compound	space group	theory	result
monoclinic Tl2Cu2TeO6	C2/m	r2SCAN	valence-band separation E_v1 − E_v2 within the VBM spin channel 0.07 eV
YPdPt2Ge2	P-3m1	r2SCAN	R at λ = 450 nm 41 %; R at λ = 550 nm 55 %; R at λ = 633 nm 61 %; R at λ = 650 nm 62 %